Calculated properties

[r2SCAN+rVV10] amorphous SiO2 slab terminated with OH at an areal density of 4.1 nm⁻², etch step (*O)3SiF + PF5(g) → (*O)2SiF2 + *OPF4 (PF5 breaking the Si-O back bond), at the silicon atom that originally has one 1.58 Å Si-F bond and 1.60, 1.61 and 1.63 Å Si-O bonds, losing the 1.60 Å bond, 1.45 nm² per cell (remark: one patch of a glass that a learned potential made; one site of one small amorphous model; the reference surface relaxed to a lower form; the surface is metastable, as it has a lower form): Si-F distance at the transition state (a bond that the reaction forms) = 1.78 Å, O-P distance at the transition state (a bond that the reaction forms) = 1.86 Å, scissile F–P bond length in the transition structure = 1.84 angstrom, scissile Si–O bond length in the transition structure = 1.79 angstrom